Crystal	Space group	System	Functional	E_form [eV]
ordered InP₀.₂₅As₀.₇₅	R3m, No. 160	neutral As-site vacancy (site 3 of 3), 32-atom supercell, elemental reference states	DFT (PBEsol)	2.3
BiSbSeTe₂	Cm, No. 8	neutral Sb-site vacancy (next to 3 Se and 3 Te), 30-atom supercell, elemental reference states	PBE+D3(BJ)	1.9